Simulation summary

With r2SCAN+rVV10 and r2SCAN, we obtain for InSbSe [Cm, No. 8] a mean longitudinal polar phonon of 17 meV.